Calculated properties

According to r²SCAN+rVV10, a gain peak (mostly the symmetric N-H stretch of weakly hydrogen-bonded NH2 bonded to two Mo) in the infrared difference spectrum (after less before, reacting groups only, field normal to the surface, 20 cm-1 line width) of the step NH3 → NH2* + H* (NH3 dissociates at a bond to H) on (2×1)-O on Mo(110), 0.5 ML, threefold hollow adsorption (lateral cell size 1.1 nm²) (remark: such values missed their lab check in r2SCAN+rVV10; the product may have lower forms) has an ω_harm of 3379 1/cm.

According to rev-vdW-DF2 on r²SCAN+rVV10 geometries, one N2 molecule in amorphous Y2O3 (at one cell's bottleneck, centred 1.82 Å from the nearest atom of the undisturbed glass, closest contact N to O 2.18 Å) (remark: not checked against measurements; a learned potential made the glass; bonds of the glass change; the gas is partly an ion, which semilocal DFT favours; a lower path may be missing) has a permeation barrier (highest point on the lowest-barrier path through the glass, relative to the free gas) of 3.21 eV and an Ea for diffusion (highest transition state on the easiest route through the glass vs. the most stable site) of 2.37 eV.